r2SCAN+rVV10 run on polar orthorhombic (Pca21) ZrO2 with Yb on 12.5% of the cation sites and compensating vacancies on 3.12% of the O sites, stress-free, one quasi-random Zr28Yb4O62 cell finished: mean Bader charge on Yb atoms = 2.22 e, mean Bader charge on Zr atoms = 2.68 e, mean Bader charge on O atoms = -1.35 e
r2SCAN+rVV10 run on ZrO2:Yb (Pca2₁, 18.8% cation-site substitution, 4.69% of O sites vacant for charge balance), fully relaxed, single Zr26Yb6O61 SQS (remark: the polar phase is strongly distorted) finished: mean Bader charge on Yb atoms = 2.22 e, mean Bader charge on Zr atoms = 2.68 e, mean Bader charge on O atoms = -1.36 e